Computed values

r2SCAN+rVV10 predicts that a shorted capacitor of polar (Pca21) Hf0.5Zr0.5O2 (001) between Mo(110) electrodes (8 cation planes thick, ordered alloy, bcc Mo strained to fit the film, abrupt single-domain model, polarization counted from cubic fluorite, with 1/2 F added for each outermost cation at its top interface, polarized away from the top interface, at the interface that the polarization points toward) (remark: not checked against measurements) has an O(film)–Mo(electrode) contacts per unit interface area of 11.4 per nm², a d_min(O_film–Mo_electrode) of 2.13 angstrom, a mean interfacial bond length between film O and electrode Mo of 2.18 angstrom, a Hf(film)–Mo(electrode) contacts per unit interface area of 13.9 per nm², a d_min(Hf_film–Mo_electrode) of 2.79 angstrom and a mean interfacial bond length between film Hf and electrode Mo of 3.26 angstrom. harmonic transition-state theory on RPBE//rev-vdW-DF2 gives the reaction SiHCl2* → SiHCl* + Cl* on Si-terminated ZrSi2(021) (axes c < a < b) a log10(k1/s⁻¹), forward step, T = 200 °C of 6.6, a log10(k1/s⁻¹), forward step, T = 300 °C of 7.6, a log10(k1/s⁻¹), forward step, T = 400 °C of 8.3 and a base-10 logarithm of the per-site reverse rate constant in s⁻¹ at 300 °C and unit coverages of 2.9. r2SCAN+rVV10 gives an unsupported 8-cation-layer (011) slab cleaved from ferroelectric o-Hf0.5Zr0.5O2 (Pca21) (polar axis c, Hf and Zr in alternate planes, with 3 H2O taken up on each face per 37 Å² cell) (remark: not checked against measurements) an interplanar spacing of cation planes 1 and 2, indexed from the surface the polarization points toward of 1.635 angstrom, an interplanar spacing of cation planes 2 and 3, indexed from the surface the polarization points toward of 1.852 angstrom, an interplanar spacing of cation planes 3 and 4, indexed from the surface the polarization points toward of 1.785 angstrom, an interplanar spacing of cation planes 4 and 5, indexed from the surface the polarization points toward of 1.820 angstrom, an interplanar spacing of cation planes 5 and 6, indexed from the surface the polarization points toward of 1.779 angstrom and an interplanar spacing of cation planes 6 and 7, indexed from the surface the polarization points toward of 1.775 angstrom. LDA gives polar orthorhombic (Pca21) HfO2 with Ca on 3.12% of the cation sites, compensating vacancies on 1.56% of the O sites and uncompensated vacancies on 1.56% of the O sites (stress-free, one quasi-random Hf31CaO62 cell, uniform polarization reversal through the tetragonal structure) (remark: the same calculation in r2SCAN+rVV10 missed its lab check; real films switch at far lower fields) an ideal coercive field from the steepest point of the switching energy profile, forward of 14.2 MV/cm and a backward intrinsic coercive field (maximum-slope estimate from the switching path) of 12.7 MV/cm. r²SCAN predicts that the recoil ejection of Cl from the surface of silicon (100)-(2×1) with coadsorbed OH and H (one of each per dimer, non-alternating along the row) after replacement of OH with chlorine to a coverage of 3.4 × 10¹⁴ atoms/cm² (kick along the outward normal to the Cl atom, which has 1 Cl-Si bond to the surface and is outermost, 1.18 nm² cell at 0 K) (remark: Bader's method divides the host's own bonds unreliably) has a mean Bader charge ⟨q_Si⟩ of its bonding partners before the recoil of 0.63 e. ωB97M-V//ωB97X-D3(BJ) predicts that the gas-phase dissociation MoCp(CO)3⁺ → MoCp(CO)2⁺ + CO (remark: not checked against measurements; far from the other functionals; a ground state's spin is unsure) has a D(0 K) of 1.57 eV. PBEsol + Boltzmann transport with a constant mean free path gives NaCl-type tin antimonide (r2SCAN structure) (remark: the same calculation in r2SCAN missed its lab check; without dispersion, so weakly bound layers or chains may lie too far apart) an ordinary RH at 295 K (low-field limit, negative if electron-like) of -0.254 ×10⁻¹⁰ m³/C. ωB97M-V//r2SCAN+rVV10 gives the reaction O-H* + O-HfBr3* → (O)2HfBr2* + HBr (later ligand exchange; following O-H* + HfBr4 → O-HfBr3* + HBr; the grafted Hf is bonded to one O and one OH of the surface) on amorphous SiO2 with 4.1 OH per nm² (1.45 nm² cell) (remark: r2SCAN+rVV10 missed its lab check on barriers; one patch of a glass that a learned potential made) an activation energy of 0.74 eV, an energy barrier of the reverse surface reaction, from adsorbed products of 0.35 eV and an energetic span of the reaction path, desorption included (largest rise from any state to a later one) of 0.84 eV. RPBE//rev-vdW-DF2 gives CH3F(ads) → CH3(ads) + F(ads) on Al-terminated Al3Ta(110) (remark: not checked against measurements) a surface reaction energy ΔE, each adsorbate in its own cell of -2.13 eV. transition-state theory on rev-vdW-DF2//r2SCAN+rVV10 predicts that phenylphosphonic acid adsorbed on a-HfO2 slab with 6.7 surface OH per nm² (1.19 nm² cell) (remark: not checked against measurements; one patch of a glass that a learned potential made) has an activation energy for molecular desorption from the Arrhenius equation at 250 °C of 1.82 eV, a log10 of the rate constant for non-dissociative desorption in s⁻¹ at 150 °C of -1.6, a log10 of the rate constant for non-dissociative desorption in s⁻¹ at 250 °C of 2.6, a log10 of the rate constant for non-dissociative desorption in s⁻¹ at 350 °C of 5.4 and a log10 of the rate constant for non-dissociative desorption in s⁻¹ at 450 °C of 7.4. scalar-relativistic CCSD(T) predicts that a two-atom system of uncharged Rb and I in free space (lowest electronic state found, relative to the separate atoms) (remark: not checked against measurements) has an interatomic potential at 0.4 Å of 5398.8 eV, an interatomic potential at 0.45 Å of 3841.1 eV, an interatomic potential at 0.5 Å of 2833.2 eV, an interatomic potential at 0.6 Å of 1653.4 eV, an interatomic potential at 0.7 Å of 997.0 eV and an interatomic potential at 0.8 Å of 607.8 eV. HSE gives a substitutional C atom (CGe) in germanium-I (in its lowest form at each charge) a triply degenerate eigenvalue of the elastic dipole tensor (q = 0, > 0 for dilatation of the crystal) of -12.8 eV. r²SCAN predicts that P63mc 4H-SiC with 2.78% N occupancy of the Si sublattice (1.3×10²¹ cm⁻³) (periodic array of neutral dopants, site beside 4 C (quasi-cubic), at the undoped r2SCAN lattice, site symmetry m, no spin-orbit coupling) (remark: not checked against measurements; another form is close in energy, and other methods may prefer it; one dopant per cell can't show mixed charge states) has a number of free charge carriers in the host bands per impurity atom of 0.00. rev-vdW-DF2 predicts that Al(CH3CH(CH2)CH3)2Br* → Al(CH3CH(CH2)CH3)2* + Br* on the Al-terminated Al3Ti(110) surface (remark: this method puts whole depositions too far uphill) has a surface reaction energy ΔE, each adsorbate in its own cell of -0.06 eV. ωB97M-V//ωB97X-D3(BJ) gives the gas-phase reaction MoO2Br2 + Si(OCH3)(OSiH3)3 → MoO(OSi(OSiH3)3)(CH3O)Br2 (second reactant: a molecular model of a methoxy group; surface modeled: silica) (remark: not checked against measurements) a ΔH_rxn at 298 K of -56.5 kJ/mol, a free enthalpy of reaction ΔrG at 100 °C and 1 bar of 26.8 kJ/mol, a free enthalpy of reaction ΔrG at 200 °C and 1 bar of 48.9 kJ/mol, a free enthalpy of reaction ΔrG at 300 °C and 1 bar of 70.6 kJ/mol and a free enthalpy of reaction ΔrG at 400 °C and 1 bar of 92.0 kJ/mol. transition-state theory on rev-vdW-DF2//r2SCAN+rVV10 gives the reaction [C4H10O3P]* + Mo(PhEt)2 → [C4H10O3P]Mo(PhEt)* + PhEt (Mo(PhEt)2 = bis(ethylbenzene)molybdenum) at a full inhibitor layer of butylphosphonic acid (bound by BuPO3H2 → PC4H10O3* + ½ H2; 5.4 per nm²), less one molecule per cell, on bare W(110) (1.48 nm² cell, gas at 10 Pa) (remark: not checked against measurements; from a constrained structure, not a true saddle; the reference layer relaxed to a lower form; with estimated vibrations) a log10 of the site-normalized net reaction rate in s⁻¹ at 150 °C, with competing channels neglected of -37.5, a log10 of the site-normalized net reaction rate in s⁻¹ at 250 °C, with competing channels neglected of -30.9 and a log10 of the site-normalized net reaction rate in s⁻¹ at 350 °C, with competing channels neglected of -26.4. r²SCAN predicts that the N–vacancy complex (NO–VO) in α-aluminum oxide (in its lowest form at each charge) (remark: not checked against measurements) has a lowest principal value of the defect elastic dipole, q = -1, Fermi energy at the valence-band maximum (expansion positive) of -2.9 eV, an intermediate principal double-force moment of the defect (elastic dipole, positive = expansive), charge -1, Fermi level at the top of the valence band of 3.2 eV and a most positive principal value of the elastic dipole tensor for charge state -1, Fermi level pinned at the VBM (positive for an expansive defect) of 8.4 eV. r2SCAN with semicore states predicts that a Ga atom (bonded to 6 O at 1.95 to 2.05 Å) in amorphous InGaZnO4 generated with a cooling rate of 3 K/ps (defect-free, quenched sample 5) (remark: such values missed their lab check; a learned potential made the glass; the sign means little, as η is near 1) has a C_Q (e²qQ/h) of ⁷¹Ga of -7.9 MHz. r2SCAN-D4/SMD//B3LYP-D4 with no outer waters gives the aqueous equilibrium [Ni(H2O)6]²⁺ + C2H4NO2⁻ ⇌ [Ni(C2H4NO2)(H2O)4]⁺ + 2 H2O (ligand, in any protonation state: acetohydroxamate) (remark: the same calculation in ωB97M-V/SMD missed its lab check; the method's mean absolute error on like measurements is 8.8 log units; a structure keeps a stray imaginary mode) a common logarithm of the equilibrium binding constant at 25 °C of 17.8. r2SCAN+rVV10//rev-vdW-DF2 gives the reaction Sc(Me-amd)Cp2(g) + 2 [AlI3]2(g) + 5 H2(g) → Al3Sc(s) + AlCp(g) + CpH(g) + CH3NCCH2(g) + HCN(g) + 12 HI(g) (Me-amd: N,N'-dimethylacetamidinate) (remark: this method missed its lab check, putting depositions too far uphill) a reaction energy without zero-point or thermal corrections of 21.14 eV, a reaction free energy at 200 °C with each gas at 1 bar of 14.50 eV, a reaction free energy at 300 °C with each gas at 1 bar of 13.30 eV and a reaction free energy at 400 °C with each gas at 1 bar of 12.12 eV. r2SCAN + T-matrix and Boltzmann transport gives B on Mg's site in MgO in Fm-3m (charge +1, B relaxed off the site, no free-carrier scattering, 1e20 defects/cm³) (remark: this method missed its lab check on dopants that give free carriers) a κL (300 K, defect mass perturbation only) of 51.4 W/(m K). GGA-PBEsol gives the band of the bend of OH bonded to three Ru (2 modes per cell) at the reacting site after the step H2O → OH* + H* (H2O dissociates at a bond to H) on bare Ru(0001) (1.0 nm² cell) (remark: such values missed their lab check in r2SCAN+rVV10; the product may have lower forms) an intensity-weighted band center in the harmonic approximation of 473 cm^-1. ωB97M-V without VV10//ωB97X-D3(BJ) gives gaseous BeS (name: beryllium monosulfide) a permanent dipole moment of 5.63 D. RPBE on rescaled r2SCAN geometries gives a free-standing (111) nanofilm (thickness 1.19 nm) of gold (Au) in #225 (5 atomic layers) (remark: this method missed its lab check on elements' work functions) a work function of 5.02 eV.